DFT results

1. hexagonal Na2Nb2(P2O7)3 [P6_3/m], (0001) slab, outermost layer half a layer of Na, subsurface Nb, from the bulk band edges: DFT-r2SCAN electron affinity 3.84 eV
2. Na2CuAs [Cmcm], (310) surface, ending in As over Na, from the bulk band edges: DFT-r2SCAN electron affinity 2.68 eV
3. orthorhombic calcium silver fluoride (CaAgF3) [Pnma], (010) slab, outermost layer F, subsurface Ca, from the bulk band edges: DFT-r2SCAN electron affinity 3.06 eV
4. orthorhombic lanthanum bismuth oxide (La3BiO7) [Cmcm], (011) slab, outermost layer O, subsurface 2 O, from the bulk band edges: DFT-r2SCAN electron affinity 4.06 eV